DFT results

Compound & System & Theory & Remark & Result \\
\hline
gaseous Al(N(CH3)2)2(Me-amd) & 10 Pa in 100 Pa of N2, Me-amd: N,N'-dimethylacetamidinate & unimolecular rate theory on r2SCAN-D4//PBE0-D3(BJ) & the same calculation in ωB97M-V missed its lab check on main-group rates & log10(total rate constant/s⁻¹) for single-step unimolecular thermal decomposition at 400 °C -0.7 \\
gaseous Zn(C2H5)2 & 10 Pa in 100 Pa N$_2$ & unimolecular rate theory on PBE0-D3(BJ) & the same calculation in ωB97M-V missed its lab check on main-group rates; faster routes may be missing & log10(total rate constant/s⁻¹) for single-step unimolecular thermal decomposition at 100 °C -13.6; log10(total rate constant/s⁻¹) for single-step unimolecular thermal decomposition at 200 °C -8.0; log10(total rate constant/s⁻¹) for single-step unimolecular thermal decomposition at 300 °C -4.0; log10(total rate constant/s⁻¹) for single-step unimolecular thermal decomposition at 400 °C -0.7; temperature needed for one-step unimolecular decomposition at a total rate of 0.01 s⁻¹ 360 °C \\